DFT results

clean TiN(100) vs. amorphous Si3N4 (4.3 NH2/nm², 4.3 NH/nm²), initial uptake of Co(CO)3(NO) with no inhibitor, p_precursor = 10 Pa | transition-state theory on optB88-vdW//r2SCAN+rVV10 (no better than guessing on published processes) (remark: r2SCAN+rVV10 missed its lab check on sticking probabilities; first steps on ideal surfaces, not a film's selectivity; one patch of a glass that a learned potential made; the reference surface relaxed to a lower form; the slab has a lower form; this approach missed its lab check on selectivity; uptake on TiN(100) may be too high) | log₁₀ of the uptake-rate ratio of TiN(100) to Si3N4 at 150 °C: 9.7 | log₁₀ of the uptake-rate ratio of TiN(100) to Si3N4 at 250 °C: 8.6 | log₁₀ of the uptake-rate ratio of TiN(100) to Si3N4 at 350 °C: 7.9